r2SCAN+rVV10 gives the Ca2CdAs2(1 3 0) surface (space group Cmc21) an ionization energy of 3.64 eV.

r²SCAN gives the scheelite-type ErVO4(0 0 1) surface (remark: 4f levels left out) an ionization energy of 7.67 eV.

r2SCAN+rVV10 gives the SrTa2O6(2 0 1) surface (space group Pnma) an ionization energy of 6.05 eV.

r²SCAN gives the CdInF5(1 1 0) surface (space group C2/c) an ionization energy of 9.31 eV.

r2SCAN+U predicts that the NiMnV4O12(0 0 1) surface (space group P-1) has an ionization energy of 6.08 eV.

r²SCAN gives the ordered Mg0.5Zn0.5S(1 0 2) surface (space group I-42d) an ionization energy of 6.53 eV.

r2SCAN+rVV10 gives the (110) surface of K2Cu2SnTe4 (space group Ibam) an ionization energy of 4.11 eV.

r2SCAN+U+rVV10 predicts that the Ni2Mn3O8(1 0 0) surface (space group C2/m) has an ionization energy of 5.91 eV.

r²SCAN predicts that the Ag3Sn2Si3P6(1 1 0) surface (space group I-43m) has an ionization energy of 5.18 eV.

r²SCAN gives the (10-10) surface of TiVI6 (space group P-31m) an ionization energy of 5.67 eV.

r²SCAN gives the CaCuGe2O6(0 1 0) surface (space group C2/c) an ionization energy of 6.29 eV.

r²SCAN gives the Na3Ca2BiO6(0 1 0) surface (space group Fddd) an ionization energy of 4.49 eV.

r²SCAN predicts that the Ag2HgSiSe4(0 0 1) surface (space group I-42m) has an ionization energy of 5.08 eV.

r²SCAN gives the Ge2SiO6(1 1 0) surface (space group Ibam) an ionization energy of 8.04 eV.

r2SCAN+rVV10 predicts that the (11-20) surface of CdGaSbTe (space group R3m) has an ionization energy of 5.11 eV.

r²SCAN gives the (01-12) surface of CaSn(BO3)2 (space group R-3) an ionization energy of 7.69 eV.